- CsAg3S2 (P-3m1): HSE theoretical E_gap 3.01 eV
- YAc3Te6 (R-3c), compare: mixture: GGA-PBEsol volume calculated with the PBEsol functional 34.40 A^3/atom, E_f (PBEsol) -1.523 eV atom⁻¹
- Rb3TmO3 (C2/m): r²SCAN mean atomic volume 23.4 A^3/atom
- Cs2CaFe(CN)6 (Fm-3m): r²SCAN ΔH_f -0.46 eV atom⁻¹